Computed values

When HfGeSi$_4$N$_8$ in R3m (-1% biaxial strain in the (10-10) plane) is calculated with optB88-vdW, the conduction-band effective mass is 0.36 m0.
We ran GW (G0W0@PBE) on HfGeSi$_2$O$_8$ in Pm (+3% biaxial strain in the (010) plane) and found that its theoretical band gap is 3.73 eV.
When ZnS2 in Pa-3 is calculated with HSE06@PBE, the theoretical minimum direct band gap is 2.830 eV.
When K$_2$AgGaH$_6$ in Fm$\bar{3}$m (at 9 GPa) is calculated with PBE+D3(BJ), the near-Fermi-level density of states (DOS, window half-width ≈ 0.2 eV) is 0.088 states/eV per atom.
We ran DFT-PBE on Tc$_2$N in P6$_3$/mmc and found that its enthalpy of formation is -0.14 eV/atom.
We ran DFT-r2SCAN on W$_2$PtSi$_3$ in Cm and found that its enthalpy of formation is -0.07 eV/atom.
We ran DFT-PBE on IrCu2Ni in P3m1 and found that its near-Fermi-level density of states (DOS, window half-width ≈ 0.2 eV) is 1.101 states/eV per atom, its spin polarization ratio near the Fermi energy is -33.79 % and its maximum local spin moment is 0.694 μ_B.
We ran DFT-PBEsol on Mn$_2$SeTe in R3m (no spin) and found that its total energy relative to the ferromagnetically initialized calculation is 704.1 meV per Mn atom.
We ran PET-OMat-S (machine-learned potential) on Zr$_3$VB$_4$ in Pm (remark: without LO-TO splitting) and found that its highest Γ-point phonon frequency is 752 cm-1.
We ran SevenNet-l3i5 (machine-learned potential) on MgZnO$_2$ in P3m1 (P3m1 order with 50% unlike pairs) and found that its atomic volume is 12.3 Å^3/atom.
When GeSiN$_2$O in P2$_1$ (-2.4% biaxial strain in the (001) plane) is calculated with HSE06@PBE, the theoretical minimum direct band gap is 5.666 eV.
When a sheet of CrOBr (on the lattice of CrOCl) is calculated with DFT-PBEsol, the directionally averaged hole effective mass (harmonic mean) is 0.578 m0 and the maximum local spin moment is 2.365 μ_B.
We ran vdW-DF2 on silica in Pna2$_1$ (-3% biaxial strain in the (001) plane) (remark: doubtful) and found that its directionally averaged hole effective mass (harmonic mean) is 4.913 m0.
When a sheet of TiSnSe4 (+1.2% biaxial strain in its plane) is calculated with DFT (LDA), the ΔE vs. the undeformed cell is 2.812 meV atom⁻¹ and the average in-plane stress σ$_{2D}$ (+ tensile, − compressive) is 0.958 N/m.
We ran PBE0@PBE on monoclinic gallium(III) oxide and found that its theoretical minimum direct band gap is 4.750 eV. In the lab, it shows a smallest direct gap of 4.9 eV (β, ARPES).
We ran DFT-PBE on CsInO$_2$ in P6$_3$/mmc (at 16 GPa) and found that its conduction-band effective mass is 0.32 m0.